Simulation summary

crystal; case; functional; remark; XPS chemical shift of Ti 2p3/2 from the substrate component [eV]
TiN(100) (clean surface); "surface Ti atom (bonded to 5 N, and to S of the adsorbate; 0.1 Å below the adsorbate-free surface's top heavy atom) beside intact adsorbed BuSH, at a coverage of 0.86/nm²"; PBEsol ΔSCF on r2SCAN+rVV10 geometries; its lab check passed, but had no case like this; 0.06
clean C54-TiSi2(001); "surface Ti atom (bonded to 8 Si, and to S of the adsorbate; level with the adsorbate-free surface's top heavy atom) beside intact adsorbed MeSH, at a coverage of 0.64/nm²"; RPBE ΔSCF on r2SCAN+rVV10 geometries; "its lab check passed, but had no case like this; the thin slab distorts; the surface is metastable, as it has a lower form"; 0.47